Computed values

- reduced-density amorphous InGaZnO4 (ρ = 5.53 g cm⁻³), O atom (bonded to 2 In, 1 Ga and 1 Zn at 1.88 to 2.26 Å), quenched structure 5, no defects: r2SCAN (remark: such values missed their lab check; a learned potential made the glass; the sign means little, as η is near 1) oxygen-17 quadrupolar coupling C_Q 2.95 MHz, η (EFG) 1
- clean Cu(111), (cyclopentadienyl)tris(dimethylamido)hafnium adsorbed on a full inhibitor layer of pyridine (bound by pyridine → C5H4N* + ½ H2; 4.7 per nm²), slab cell with a surface area of 1.48 nm²: transition-state theory on optB88-vdW//r2SCAN+rVV10 (remark: not checked against measurements; with estimated vibrations) log10[k_des,mol (s⁻¹)] at 150 °C 10.7, log10[k_des,mol (s⁻¹)] at 250 °C 12.3
- vacancy-compensated ZrO2:Sr (space group Pca21, 6.25 at.% Sr on a cation basis, 3.12% of O sites empty, dopants filling neighboring cation planes ⊥ c in turn), at zero stress, Zr30Sr2O62 supercell without domain walls, tensor axes: 1 long axis, 3 along P (P = 0 in fluorite): PBEsol (remark: not checked against measurements) elastic constant C11 336 GPa, elastic constant C22 336 GPa, elastic constant C33 351 GPa, elastic constant C23 121 GPa, elastic constant C13 115 GPa, elastic constant C12 143 GPa
- hydroxylated monoclinic HfO2(-111), with 2.3 terminal OH and 2.3 bridging OH per nm², surface O atom (bonded to Hf, and to Zr of the adsorbate; accepting an H bond from N, accepting an H bond from O; level with the adsorbate-free surface's top heavy atom) beside reacted Zr(NMe2)4 (split into C6H18N3Zr (on Hf and O) and C2H7N (with H from the slab, with no bond to the surface)), coverage 0.76 per nm²: PBEsol ΔSCF on r2SCAN+rVV10 geometries (remark: its lab check passed, but had no case like this; other products may be lower) EB(O 1s) (adsorbate-free surface E_vac = 0, calibrated to one experimental line) 535.09 eV, O 1s core-level shift with respect to the substrate line -0.25 eV
- Ti (titanium) (P63/mmc, No. 194), substitutional In solute on the Ti site at the (0001) deformation fault (I2): PBEsol on r2SCAN geometries (remark: not checked against measurements) E_seg at the site nearest the fault plane, negative for binding -0.360 eV
- clean Ru(0001), HfCl4 adsorbed on a full inhibitor layer of (dimethylamino)trimethylsilane (bound by SiMe3(NMe2) → SiC5H14N* + ½ H2; 1.9 per nm²), less one molecule per cell,, slab cell with a surface area of 1.57 nm²: transition-state theory on rev-vdW-DF2//r2SCAN+rVV10 (remark: not checked against measurements; with estimated vibrations) Arrhenius activation energy of molecular desorption at 250 °C 2.61 eV, log10[k_des,mol (s⁻¹)] at 150 °C -13.5, log10[k_des,mol (s⁻¹)] at 250 °C -7.5, log10[k_des,mol (s⁻¹)] at 350 °C -3.5
- amorphous SiO2 with 4.1 OH/nm², band of the O-H stretch of hydrogen-bonded OH bonded to Si (one mode per cell) at the reacting site after the step O-H* + O-SiMe2(NMe2)* → (O)2SiMe2* + HNMe2 (earlier: SiMe2(NMe2)2 binds at O-H and loses NMe2 as HNMe2), A_cell = 1.5 nm²: r2SCAN+rVV10 (remark: not checked against measurements; one small patch, and a learned potential made the glass; the product may have lower forms) IR intensity per cell with the field normal to the surface 3.2 km/mol
- regular O atom near the interface of an amorphous Al2O3 film on a bixbyite In2O3(001) surface, 3.0 Å into the amorphous Al2O3 from interface 1, total charge +1, reaction: O-H → H on another O, sought towards the channel's middle: HISS (remark: one path at one site in one model; not checked against measurements) forward reaction barrier 0.25 eV, reverse activation energy 0.72 eV, EFS − EIS -0.47 eV
- 1L-MoS2 on polar 1L-CuInP2S6, 2×2 MoS2 on the Cu side of a 1×1 polar layer strained to match, P toward MoS2: HSE06 on r2SCAN+rVV10 geometries (remark: not checked against measurements) valence band maximum relative to the vacuum above (at Γ in the supercell's folded zone) -6.369 eV, wavefunction weight on layer 1 from the bottom at the valence band edge Ev 4 %, wavefunction weight on layer 2 from the bottom at the valence band edge Ev 96 %, vacuum-aligned CBM (top-surface vacuum, supercell Γ) -4.285 eV, layer 1 character of the conduction-band minimum (bottom layer = 1) 97 %, layer 2 character of the conduction-band minimum (bottom layer = 1) 3 %
- Co(0001)-supported Co4 cluster, lowest total energy among the structures sampled, no cluster-surface reaction: r2SCAN+rVV10 (remark: this method missed its lab check; the reference is hcp Co, though this method puts fcc lower) per-atom energy with the bulk metal as zero 0.68 eV
- Ni(dmap)2 + H → Ni(CH3N(CH3)CH2C(CH3)O)(dmap) + H2 abstraction channel in the gas phase, dmap: 1-dimethylamino-2-propoxide: PBE0-D3(BJ)//ωB97X-D3(BJ) (remark: the same calculation in ωB97M-V missed its lab check on activation energies) Δ‡H at 298 K (doublet PES, referenced to separated reactants) -9.6 kJ/mol
- solid Rh(C5H7O2)3, molecular crystal, sp. gr. P21/c, Z(primitive) = 4, assumed isotypic with the Cr analogue: PBE0-D4//rev-vdW-DF2 (remark: the same calculation in rev-vdW-DF2 missed its lab check on differences between like compounds) electronic sublimation energy (no vibrational corrections) 136.1 kJ/mol, solid-to-gas enthalpy change at 298 K 129.3 kJ/mol, D4 dispersion contribution to the static sublimation energy 142.5 kJ/mol
- HfZrO4 (HZO) (Pc, No. 7), pair made of a C atom occupying an O lattice site and an O vacancy, ordered phase of the alloy, minimum-energy defect configuration at each q: HSE06 (remark: not checked against measurements) lowest eigenvalue of the elastic dipole tensor in charge state 0 (positive for lattice expansion) -5.4 eV, middle principal value of the elastic dipole tensor Pij at q = 0 (positive = expands the crystal) 8.3 eV, largest principal value of the elastic dipole tensor in charge state 0 (positive for lattice expansion) 14.0 eV
- amorphous multicomponent oxide with In, Ga and Zn cations in a mole ratio of 4:2:3, Ga atom (bonded to 4 O; 3.98 Å from the defect) at interstitial H (charge +1; as a hydroxyl; nearest metals Zn at 2.5 Å, Zn at 2.5 Å, In at 2.5 Å, Ga at 2.8 Å and Ga at 2.8 Å): r2SCAN (remark: such values missed their lab check; a learned potential made the glass) ⁷¹Ga quadrupolar coupling constant C_Q 16.3 MHz, η (EFG) 0.44
- perovskite CaTiO3, (001) film at -3% biaxial strain, space group Pm, pseudocubic axes a ≤ b: PBEsol (remark: not checked against measurements; the cell is polar, so this may be a frozen ferroelectric's response) formal-charge ionic polarization 21.5 μC cm⁻²
- gas-phase reaction TiCpBr3 → TiCpBr2 + Br: r2SCAN-D4//PBE0-D3(BJ) bond-breaking enthalpy at 298 K 309.2 kJ/mol